## CaTl4Br6 (space group P4/mnc)
r2SCAN+rVV10 results
magnetic moment: 0.00 μ_B/atom

## beta-tin monosulfide
optB86b-vdW results
magnetic moment: 0.00 μ_B/atom

## o-lithium manganese(III) oxide
hybrid DFT (HSE06) results
magnetic moment: 0.00 μ_B/atom

## SnCuTh (space group I4_1md)
DFT-PBE results
magnetic moment: 0.00 μ_B/atom

## Ni4BH3 (space group C2/m)
DFT (r2SCAN) results
magnetic moment: 0.00 μ_B/atom

## IrCsS2 (space group R3m)
DFT (r2SCAN) results
magnetic moment: 0.00 μ_B/atom

## CoMn6Ge6 (space group P6/mmm)
DFT (r2SCAN) results
magnetic moment: 1.25 μ_B/atom

## ThBa2O4 (space group Pbam)
r2SCAN+rVV10 results
magnetic moment: 0.00 μ_B/atom